Calculated properties

At the r2SCAN+D3(BJ) level, a neutral Cu interstitial (Cu_i) in tetragonal ZnCu2I4 in P-42m, tetragonal (28-atom cell, from the pure elements) (remark: doubtful: it includes the strain energy of another functional's geometry) shows a formation energy E_f of 2.32 eV.

According to r2SCAN meta-GGA, the neutral Mo vacancy (VMo) (site 2 of 3) in monoclinic AgMo5 in C2/m, monoclinic (36-atom cell, Ag-rich) has a formation energy E_f of 3.07 eV.

According to SevenNet-0 (machine-learned potential), the neutral Al vacancy (VAl) (site 2 of 4) in rhombohedral Al7Ag in R-3m, rhombohedral (32-atom cell, Ag-rich) has a formation energy E_f of 0.57 eV.

According to MACE-MPA-0 (machine-learned potential), a neutral S interstitial (S_i) in monoclinic Zn3HgS4 in Pm, monoclinic (32-atom cell, from the pure elements) has a formation energy E_f of 1.56 eV.

According to HSE06 hybrid DFT, the neutral Ca vacancy (VCa) in tetragonal Ir2CaSrSi2 in P4mm, tetragonal (24-atom cell, from the pure elements) (remark: doubtful: it includes the strain energy of another functional's geometry) has a formation energy E_f of 2.29 eV.

According to r2SCAN meta-GGA, a neutral Al vacancy in Hf5Al2N3 in R-3m (40-atom cell, from the pure elements) has a formation energy E_f of 3.47 eV.

At the optB88-vdW level, a neutral Si vacancy (site 1 of 6) in SnSi3C in R3m (40-atom cell, from the pure elements) (remark: doubtful: it includes the strain energy of another functional's geometry) shows a formation energy E_f of 1.84 eV.

According to r2SCAN meta-GGA, neutral Ga on the Ti site (GaTi) (site 1 of 2) in hexagonal GaTi6Si in P-6m2, hexagonal (24-atom cell, from the pure elements) has a formation energy E_f of 0.00 eV.